First-principles data

formula & symmetry & system & functional & remark & result \\
\hline
Ba$_3$LaIn$_4$ & P4/mmm, tetragonal & - & WC & - & DOS near E$_F$ (about ±0.4 eV) 0.782 states/eV per atom \\
Sr$_2$AgPdNi$_8$ & P$\bar{6}$m2, hexagonal & - & DFT (r2SCAN) & - & DOS near E$_F$ (about ±0.4 eV) 0.878 states/eV per atom; near-E$_F$ spin polarization -64.33 %; maximum spin magnetic moment on a single atom 0.671 μ_B \\
Nb$_6$WPd & I4/mmm, tetragonal & point defect Mo$_{Nb}$ (next to 12 Nb, 1 Pd and 1 W), 1 in every 24 substituted & DFT-PBEsol & - & DOS near E$_F$ (about ±0.4 eV) 0.838 states/eV per atom \\
CrPd$_5$P & P4/mmm, tetragonal & point defect Se$_{P}$, 1 in every 4 substituted & hybrid DFT (HSE06) & doubtful: the cells may be in different spin or electronic states, so their differences needn't come from the stated change & DOS near E$_F$ (about ±0.4 eV) 0.264 states/eV per atom; near-E$_F$ spin polarization 30.61 %; total magnetization of the cell 15.04 μ_B; maximum spin magnetic moment on a single atom 3.622 μ_B \\
Cr5MnSi2 & P-4m2 & neutral Si-on-Cr antisite (site 2 of 2), 32-atom cell & hybrid DFT (HSE06) & - & DOS near E$_F$ (about ±0.4 eV) 0.489 states/eV per atom \\
SrCo$_2$GeP & I4mm, tetragonal & - & DFT-PBEsol & - & DOS near E$_F$ (about ±0.4 eV) 0.635 states/eV per atom \\
TiAl$_3$N$_4$ & I4/mmm, tetragonal & - & rSCAN & - & DOS near E$_F$ (about ±0.4 eV) 0.272 states/eV per atom \\
CoCuIn & Cmcm, orthorhombic & point defect Sn$_{In}$, 1 in every 8 substituted & DFT (r2SCAN) & - & DOS near E$_F$ (about ±0.4 eV) 0.507 states/eV per atom; near-E$_F$ spin polarization 1.10 %; total magnetization of the cell 0.243 μ_B; maximum spin magnetic moment on a single atom 1.760 μ_B \\
Yb2MnS4 & Fd-3m & neutral Yb-on-Mn antisite, 28-atom cell & DFT-PBEsol & doubtful & DOS near E$_F$ (about ±0.4 eV) 2.616 states/eV per atom; near-E$_F$ spin polarization 69.64 %; total magnetization of the cell 7 μ_B \\
TiNb$_2$Pt & P4$_2$/mmc, tetragonal & point defect Fe$_{Pt}$, 1 in every 8 substituted & DFT-PBEsol & - & DOS near E$_F$ (about ±0.4 eV) 0.860 states/eV per atom \\
Nb2AlC MAX phase & P63/mmc & Cd substituting for Al, 12.5% Cd & DFT (r2SCAN) & - & DOS near E$_F$ (about ±0.4 eV) 0.364 states/eV per atom \\
Ca2AgAl7 & C222 & Sn substituting for Al (site 4 of 5), 1 in 21 & EV93 & - & DOS near E$_F$ (about ±0.4 eV) 0.281 states/eV per atom \\
ScZrIr$_2$ & P4/mmm, tetragonal & - & TPSS & - & DOS near E$_F$ (about ±0.4 eV) 0.611 states/eV per atom \\
LaScCu4 intermetallic & Cmmm & Ni-on-Cu substitution (NiCu), 1 in 16 & HSE12s & - & DOS near E$_F$ (about ±0.4 eV) 0.551 states/eV per atom \\
CGe$_3$ & Pmmn, orthorhombic & - & DFT (r2SCAN) & - & DOS near E$_F$ (about ±0.4 eV) 0.050 states/eV per atom \\
NbW$_2$AlN$_4$ & Pm, monoclinic & neutral point defect V$_{N}$ (site 1 of 4), calculated in a cell of 32 atoms & rev-vdW-DF2 & doubtful: the average over energy may be far from the value at the Fermi level itself, and can even change the other way & DOS near E$_F$ (about ±0.4 eV) 0.415 states/eV per atom \\
Ag$_2$Ti$_2$HfS$_6$ & P$\bar{3}$1m, trigonal & neutral point defect S$_{Ag}$, calculated in a cell of 33 atoms & DFT (LDA) & - & DOS near E$_F$ (about ±0.4 eV) 0.496 states/eV per atom \\
LaPtAs & P63/mmc & Ge substituting for As, 1 in 12 & r2SCAN+rVV10 & - & DOS near E$_F$ (about ±0.4 eV) 0.249 states/eV per atom \\
TaWMo$_2$P$_4$ & P3m1, trigonal & - & TM & - & DOS near E$_F$ (about ±0.4 eV) 0.410 states/eV per atom \\
ZrTiN & Pmmn, orthorhombic & point defect Hf$_{Zr}$, 12.5% Hf doping & rVV10 & - & DOS near E$_F$ (about ±0.4 eV) 0.707 states/eV per atom \\
ZrTiSe$_4$ & P2/m, monoclinic & - & DFT (LDA) & - & DOS near E$_F$ (about ±0.4 eV) 0.293 states/eV per atom \\
CaCu$_2$O$_3$ & Pmmn, orthorhombic & point defect La$_{Ca}$, 1 in every 8 substituted & hybrid DFT (HSE06) & - & DOS near E$_F$ (about ±0.4 eV) 0.220 states/eV per atom \\
W$_2$RuCuAl$_4$ & Pmm2, orthorhombic & neutral point defect V$_{Al}$ (next to 6 Al, 2 Ru and 4 W), calculated in a cell of 32 atoms & HSEsol & - & DOS near E$_F$ (about ±0.4 eV) 0.328 states/eV per atom \\
Cd$_4$FeOSe$_4$ & I$\bar{4}$, tetragonal & - & MS-B86bl & - & DOS near E$_F$ (about ±0.4 eV) 0.129 states/eV per atom; near-E$_F$ spin polarization -89.06 %; maximum spin magnetic moment on a single atom 3.395 μ_B \\
ZrNbN2 & P63mc & Hf substituting for Zr, 25% Hf & DFT (r2SCAN) & - & DOS near E$_F$ (about ±0.4 eV) 0.355 states/eV per atom \\
BaMg$_{11}$Zn & C2/m, monoclinic & neutral point defect V$_{Ba}$, calculated in a cell of 52 atoms & optB88-vdW & - & DOS near E$_F$ (about ±0.4 eV) 0.422 states/eV per atom \\
CaScIn$_6$ & P4/mmm, tetragonal & - & optB88-vdW & - & DOS near E$_F$ (about ±0.4 eV) 0.502 states/eV per atom \\
Si$_4$C & I4$_1$/amd, tetragonal & point defect P$_{Si}$ (next to 2 C), 1 in every 40 substituted & DFT (r2SCAN) & - & DOS near E$_F$ (about ±0.4 eV) 0.102 states/eV per atom \\
Mg2Zr5ScRu4 & I4/mmm & - & DFT-PBEsol & - & DOS near E$_F$ (about ±0.4 eV) 0.636 states/eV per atom; ΔH$_{mix}$ relative to MgSc$_3$Ru$_2$ (P4/mmm) and MgZr$_3$Ru$_2$ (P4/mmm) 3.448 meV per atom \\
MoP2 & Cmc21 & Ta substituting for Mo, 1 in 12 & OFR2 & - & DOS near E$_F$ (about ±0.4 eV) 0.211 states/eV per atom \\
TaNb$_2$W$_4$Mo & Pmmm, orthorhombic & substitutional vanadium on the Nb site, 1 in every 8 substituted & HISS & - & DOS near E$_F$ (about ±0.4 eV) 0.455 states/eV per atom \\
Ta2Co & I4/mcm & - & WC & - & DOS near E$_F$ (about ±0.4 eV) 0.933 states/eV per atom \\